Compound  System  Method  Remark  log10 of the fractional coverage of physisorbed or chemisorbed intact molecules in equilibrium with the gas at 250 °C, not counting reactions
amorphous SiO2 with 4.1 OH per nm²  AsH3 adsorbed, 1.45 nm² cell, gas at 10 Pa  transition-state theory on rev-vdW-DF2//r²SCAN+rVV10  not checked against measurements; one patch of a glass that a learned potential made; the slab has a lower form  -7.5
clean W(110)  Mo(CO)6 adsorbed on a full inhibitor layer of CF3COOH (bound by CF3COOH → C2OF3* + O* + ½ H2; 3.4 per nm²), less one molecule per cell,, 1.48 nm² surface unit cell, gas-phase pressure of 10 Pa  transition-state theory on r²SCAN+rVV10  not checked against measurements; the adsorbed precursor has a lower state, perhaps behind a barrier; with estimated vibrations  -1.0